Within PBEsol, InGaAsSb in P4mm is found to have a cell volume per atom of 25.2 Å³/atom.
Within PET-OMAD-S (machine-learned potential), Ga$_5$N$_3$Se$_3$ in Pmm2 is found to have a cell volume per atom of 16.0 Å³/atom.
Ni$_2$Pd$_2$CuAg in P$\bar{1}$ was studied in PBEsol, where its cell volume per atom equals 13.0 Å³/atom.
Within r2SCAN, FeNi$_5$W$_2$ in I4/mmm is found to have a cell volume per atom of 11.6 Å³/atom.
Within SevenNet-l3i5 (machine-learned potential), HgZn3S2Te2 in Cm is found to have a cell volume per atom of 26.5 Å³/atom.
Sr$_6$Cu$_5$AgZn$_6$ in P$\bar{6}$ was studied in r²SCAN+D3(BJ), where its cell volume per atom equals 22.0 Å³/atom.
Within PET-OMat-S (machine-learned potential), LaRu$_2$Ge$_2$ in I4/mmm is found to have a cell volume per atom of 19.1 Å³/atom.
Cu2AgAuGa4O8 in C2/m was studied in PBE0+SOC, where its cell volume per atom equals 11.5 Å³/atom.
Fe$_{10}$Si in C2/m was studied in PBEsol, where its cell volume per atom equals 10.8 Å³/atom.
Within PBEsol, Ru2Rh in P-3m1 is found to have a cell volume per atom of 13.4 Å³/atom.
Within r2SCAN, Hf$_4$P$_3$O in Cmmm is found to have a cell volume per atom of 16.3 Å³/atom.
SrPbZr3O8 in Cm was studied in MACE-MPA-0 (machine-learned potential), where its cell volume per atom equals 16.2 Å³/atom.